Compound & Symmetry & Theory & Result \\
\hline
BaCrRuH₆ & Cc & r2SCAN meta-GGA & energy above the convex hull of competing phases 36 meV per atom \\
Co₃MnO₄ & Pmn2₁ & r2SCAN+U & energy above the convex hull of competing phases 12 meV per atom \\
Bi₃ZrIr₄O₁₄ & R3̄m & r2SCAN meta-GGA & energy above the convex hull of competing phases 45 meV per atom; density of states at the Fermi energy 0.36 per eV per atom \\
Sr₃WCr₂MnCu₂ & P3̄m1 & r2SCAN meta-GGA & energy above the convex hull of competing phases 98 meV per atom; atomisation energy per atom 3.43 eV per atom; density of states at the Fermi energy 0.44 per eV per atom \\
antiperovskite La₃AlN & - & r2SCAN meta-GGA & energy above the convex hull of competing phases -65 meV per atom; density of states at the Fermi energy 0.46 per eV per atom \\
ScNbO₃ & P1 & r2SCAN meta-GGA & energy above the convex hull of competing phases -3 meV per atom \\
Ag₂ZnSnS₃ & Pm & r2SCAN+rVV10 & energy above the convex hull of competing phases 43 meV per atom; atomisation energy per atom 3.42 eV per atom; density of states at the Fermi energy 0.15 per eV per atom \\
KAl₂SbO₆ & P1 & r2SCAN meta-GGA & energy above the convex hull of competing phases 34 meV per atom; atomisation energy per atom 5.28 eV per atom \\